Simulation summary

r2SCAN meta-GGA run on titanium tantalum niobium boride Ti2Ta2NbB6 (Cmmm) finished: resistivity times mean free path along worst axis = 29.3 ×10⁻¹⁶ Ω m²
r2SCAN meta-GGA run on Ba2Ir2Ga (C2/c) finished: resistivity times mean free path along worst axis = 43.0 ×10⁻¹⁶ Ω m²
r2SCAN meta-GGA run on W-Fe-Pt compound WFe2Pt3 (P4/mmm) finished: resistivity times mean free path along worst axis = 58.0 ×10⁻¹⁶ Ω m²
r2SCAN meta-GGA run on V-Ni-Pt compound VNiPt4 (C2/m) finished: resistivity times mean free path along worst axis = 11.3 ×10⁻¹⁶ Ω m², spin polarisation of current = 7 %
r2SCAN meta-GGA run on platinum aluminum silicide Pt2AlSi (P4mm) finished: resistivity times mean free path along worst axis = 15.4 ×10⁻¹⁶ Ω m²
r2SCAN+rVV10 run on CaVSb3 (Pbcm) finished: resistivity times mean free path along worst axis = 509 ×10⁻¹⁶ Ω m²
r2SCAN meta-GGA run on Ti4CuSi4 (C2/m) finished: resistivity times mean free path along worst axis = 22.9 ×10⁻¹⁶ Ω m²
r2SCAN meta-GGA run on Ba-Au-Zn compound Ba3Au3Zn (C2/m) finished: resistivity times mean free path along worst axis = 38.3 ×10⁻¹⁶ Ω m²
r2SCAN+rVV10 run on BiGa4Sb2Te (I-42m) finished: resistivity times mean free path along worst axis = 32.9 ×10⁻¹⁶ Ω m²
r2SCAN meta-GGA run on lanthanum iron silicide La2FeSi3 (Fmmm) finished: resistivity times mean free path along worst axis = 123 ×10⁻¹⁶ Ω m²
r2SCAN meta-GGA run on hafnium zirconium aluminum nitride Hf2ZrAlN (Cmcm) finished: resistivity times mean free path along worst axis = 54.5 ×10⁻¹⁶ Ω m²
r2SCAN meta-GGA run on tungsten chromium boride WCr3B2 (Fmm2) finished: resistivity times mean free path along worst axis = 15.6 ×10⁻¹⁶ Ω m²